With r2SCAN, we obtain for Ni₂ZrSb (P6₃/mmc) a resistivity × MFP, worst axis of 37.4 ×10⁻¹⁶ Ω m². With r2SCAN, we obtain for Zr5Pb3Sb (P63/mcm) a resistivity × MFP, worst axis of 43.8 ×10⁻¹⁶ Ω m². With r2SCAN, we obtain for Mg₂Ag₆Ga₃ (P1̄) a resistivity × MFP, worst axis of 18.1 ×10⁻¹⁶ Ω m². Calculations on Mo4Mn2Zn3C3 (C2/c) with r2SCAN yield a resistivity × MFP, worst axis of 40.2 ×10⁻¹⁶ Ω m² and a spin polarization P of the electric current of -32 %. With r2SCAN, we obtain for HfPdPt (P3̄m1) a resistivity × MFP, worst axis of 11.1 ×10⁻¹⁶ Ω m². Calculations on Sc₂ZrSn (P4/mmm) with r2SCAN yield a resistivity × MFP, worst axis of 16.9 ×10⁻¹⁶ Ω m² and a spin polarization P of the electric current of -17 %. With r2SCAN, we obtain for HfTiIn₂ (P4/mmm) a resistivity × MFP, worst axis of 35.9 ×10⁻¹⁶ Ω m². Calculations on NiRu₂Al₃ (P4/mmm) with r2SCAN yield a resistivity × MFP, worst axis of 17.3 ×10⁻¹⁶ Ω m². With r2SCAN, we obtain for La₃Pd₂Ge₄ (C2/m) a resistivity × MFP, worst axis of 45.1 ×10⁻¹⁶ Ω m². Calculations on Hf2Co2Ir2GaAl (P-4m2) with r2SCAN yield a resistivity × MFP, worst axis of 22.3 ×10⁻¹⁶ Ω m². With r2SCAN, we obtain for LaMg₃Cu (P2₁/m) a resistivity × MFP, worst axis of 28.3 ×10⁻¹⁶ Ω m². Calculations on D0a NbPt₃ with r2SCAN yield a resistivity × MFP, worst axis of 26.3 ×10⁻¹⁶ Ω m². Calculations on PdAsS (Pmn2₁) with r2SCAN yield a resistivity × MFP, worst axis of 18.7 ×10⁻¹⁶ Ω m². With r2SCAN, we obtain for PtZnIn (P6̄2m) a resistivity × MFP, worst axis of 15.3 ×10⁻¹⁶ Ω m². Calculations on SrPt₂Ga₂ (I4/mmm) with r2SCAN yield a resistivity × MFP, worst axis of 19.7 ×10⁻¹⁶ Ω m². Calculations on CuAu8Ga2 (C2/m) with r2SCAN yield a resistivity × MFP, worst axis of 22.0 ×10⁻¹⁶ Ω m².